cubic Y$_2$O$_3$ [Ia-3, no. 206], hafnium substitutional on yttrium paired with a nitrogen substitutional on oxygen (Hf$_\text{Y}$–N$_\text{O}$), charge -1, spin 1/2, on the Y site with 6 O at a mean 2.28 Å, about C1 symmetry, nucleus: Y with 6 O at 2.24 to 2.38 Å, 3.81 Å from the atom with the most spin
functional: r2SCAN on HSE06 geometries
remark: hardly checked against measurements for such a metal; the orbital term is left out, and may be large; the isotropic part lacks core polarization
A$_{iso}$(⁸⁹Y): -18.4 MHz
⁸⁹Y dipolar hyperfine coupling constant T (A∥ = A$_{iso}$ + 2T): -2.72 MHz